Simulation summary

Al₂Ga₂N₃P (11-20) surface (R3m, #160), 4.9-Å-thick slab; PET-OMat-S (machine-learned potential); surface energy σ 1.16 J m-2